Simulation summary

| crystal | system | method | remark | initial-state ΔBE(O 1s) vs. the O mean in the defect-free film [eV] | initial-state O 1s core-level binding energy shift relative to the same atom in the defect-free structure [eV] |
|---|---|---|---|---|---|
| amorphous InGaZnO4 | O atom (bonded to 2 In and 1 Ga; 3.22 Å from the defect) at interstitial H (charge +1; as a hydroxyl; nearest metals Zn at 2.2 Å, In at 2.5 Å, In at 2.6 Å, Ga at 2.6 Å and In at 2.7 Å) | DFT-r2SCAN | not checked against measurements; a learned potential made the glass; without the cell's charged background, about 0.2 eV higher per unit of positive charge; with the core hole its sign may differ | -0.19 | 0.40 |